First-principles data

| Formula | System | Theory | Remark | ΔE of reaction with adsorbates at infinite separation [eV] |
|---|---|---|---|---|
| reaction RuO(dmbd)* → Ru(dmbd)* + O* on Ru(10-15) | dmbd: 2,3-dimethylbutadiene | rev-vdW-DF2 | this method puts whole depositions too far uphill | -0.42 |